Calculated properties

| Crystal | Space group | Case | Theory | DOS near E_F (about ±0.4 eV) [states/eV per atom] |
|---|---|---|---|---|
| Sc₂CoNiGa₁₀ | P4/mmm | - | TM | 0.332 |
| Ge₃C₂ | I4̄m2 | - | SOGGA | 0.107 |
| α-iron disilicide | - | antimony-for-silicon substitution (Sb_{Si}), substitution level 1/36 | PBEsol | 0.445 |
| CuGe₃As₄ | Pmn2₁ | gallium-for-arsenic substitution (Ga_{As}) (site 1 of 3), substitution level 1/16 | LDA | 0.291 |